Calculated properties

Si occupying one C site near the interface between (11-20)-oriented 4H-SiC and its SiO2 overlayer, in 4H-SiC, 6.8 Å from interface 1, site coordinated by 4 Si
functional: HISS
remark: one site in one model; shallow levels aren't counted
stable charge with the Fermi level at the VBM of 4H-SiC: 1 e
stable charge with the Fermi level at the CBM of 4H-SiC: 0.00 e